Task: estimate the HSE06 result for V_O + S near the interface of a-HfO₂ on a-In₂O₃ (in the amorphous HfO₂, 2.0 Å away from interface 1) (remark: one site in one model; a metastable level; includes a wider rearrangement of the stack; this method missed its lab check).
Answer: +6/+4 CTL referenced to the VBM of amorphous In₂O₃ 2.02 eV